Simulation summary

[DFT-r2SCAN] zinc-blende AlAs [F-43m], interstitial O, neutral (remark: rough, as an atom is too loosely held to be harmonic): minimum principal value of the onsite force-constant tensor Φ_ii of the oxygen atom = 0.4 eV/Å², intermediate principal on-site spring constant k_mid of oxygen = 3.3 eV/Å², on-site force constant of O along the stiffest direction = 48.7 eV/Å²